1. ordered Na₀.₅Li₂.₅As (#166): HSE calculated min. direct gap 2.48 eV
2. defect chalcopyrite ZnGa₂Te₄ (#82): r2SCAN+rVV10 calculated bandgap 1.38 eV; vs experiment: band gap 1.35 eV (defect chalcopyrite, 298 K)
3. Ba₂Rh₃Pt (#166): r2SCAN+rVV10 volume 20.1 Å3/atom
4. Sr₆Pd₃P₅ (#8): r²SCAN degree of current spin polarization (negative when minority-spin dominated) 0.0 %, minimum plasma energy ħω_p over all directions 0.33 eV, maximum plasma frequency over all directions 2.90 eV, ρλ figure of merit 51.3 10⁻¹⁶ Ω m², (ρλ)_min (best transport axis) 32.9 10⁻¹⁶ Ω m², rms group velocity of electrons at the Fermi energy 4.52 10⁵ m/s
5. CuPN2 (I-42d): r²SCAN magnetization M 0.00 μ_B/atom
6. Sc₄B₃C (#63): r²SCAN density ρ 3.46 g/cc, energy relative to the most stable decomposition products 74 meV/atom, energy of cohesion 5.94 eV/atom, D(EF) 0.30 per eV per atom
7. Pb₂InBr₅ (#140): HSE06+D3 formation energy per atom -0.92 eV/atom
8. cubic NaTaO₃: r²SCAN density ρ 6.82 g/cc, energy relative to the most stable decomposition products 15 meV/atom; vs experiment: NaTaO3 (Pnma): density 7.127 g/cm³ (single crystal)
9. Ca3Au3SnAs2 (P-62m): r²SCAN magnetization M 0.00 μ_B/atom
10. ScI₂Cl (#71): the Bethe-Salpeter equation (on r2SCAN's bands) Bethe-Salpeter binding energy Eb of the first singlet exciton 0.566 eV, ΔEST 43.7 meV
11. Ac₂MgZrO₆ (#148): r²SCAN density ρ 8.03 g/cc, energy of cohesion 6.74 eV/atom
12. CdI₃ (#59): r2SCAN+D4 spectral width of the transparent region above the lowest plasmon frequency 1.53 eV, energy width of the hyperbolic regime 1.81 eV, C* (CIE L*C*h) 56, lightness L* 50, a* (+ red, − green) 47, CIE b* 30
13. ordered Ga₂Ge₀.₅Si₀.₅Te (#112): r²SCAN density ρ 5.04 g/cc, energy relative to the most stable decomposition products 19 meV/atom, energy of cohesion 3.27 eV/atom
14. LiPbLaSe₃ (#44): r2SCAN, of the electrons alone, at long wavelengths refractive index anisotropy (Δn) 0.384, index of refraction (n) 2.870
15. MoO₃ (#26): a learned potential, harmonic, on a structure that the potential relaxed and DFT didn't lowest Γ-point optical phonon frequency from a machine-learned potential (negative if imaginary) -48 cm^-1, highest Γ-point phonon frequency without LO-TO splitting (machine-learning potential) 1019 cm^-1, lowest phonon frequency at cell-doubling wavevectors from a machine-learning potential (negative if imaginary) -53 cm^-1, largest imaginary phonon frequency from a machine-learning potential (given as negative, 0 if none) -53 cm^-1, highest phonon wavenumber calculated with a machine-learning force field 1031 cm^-1; vs experiment: MoO3 (Pnma): highest zone-centre phonon 1004 cm⁻¹ (298 K, b_u Mo-O stretch, infrared)
16. Ag₂Cu₂Ga₆O₉ (#11), wavelength: 808, thickness: 10: r2SCAN, for the best-conducting or the mean polarisation lowest plasmon energy (best-conducting or mean polarization) 2.16 eV